{"compound": "trigonal Zn3MgSe3Te", "space_group": "P3m1, No. 156", "system": "(11-20)-oriented surface, 10.3 Å thick", "method": "r2SCAN meta-GGA", "ionisation energy [eV]": 5.63}
{"compound": "orthorhombic titanium tin antimonide (TiSnSb)", "space_group": "Fddd, No. 70", "method": "DFT (PBEsol)", "formation energy per atom [eV per atom]": -0.42}